Simulation summary

- wurtzite ZnO with Li on 8.33% of the cation sites and compensating vacancies on 4.17% of the O sites, stress-free, one quasi-random Zn44Li4O46 cell, lowest unconstrained path found for polarization reversal in 48 formula units: r²SCAN+rVV10 volume per cation site (at the transition state) 23.95 Å³, c/a ratio (at the transition state) 1.612, calculated band gap (at the transition state) 1.18 eV